DFT results

- GaAl4N2P3 (No. 119): HSE06 theoretical lowest direct band-gap energy E_dir 0.625 eV, median optical transition energy E_med 6.085 eV
- BaRa2Al3Si3H3 (R3): PET-MAD-S 1.6 (machine-learned potential) mean atomic volume 22.6 Å^3/atom
- Co3Ni5Sn4 (No. 156): revTPSS DOS within ~0.4 eV of EF 0.751 states/eV per atom, spin polarisation of the electronic states near the Fermi level -32.95 %, max. atomic spin moment ms 1.317 μ_B
- Sc2FeCo3 (No. 166), (0001) biaxial strain, ε = +1.6%: WC DOS within ~0.2 eV of EF 1.120 states/eV per atom, spin polarisation of the electronic states near the Fermi level -19.67 %, max. atomic spin moment ms 1.998 μ_B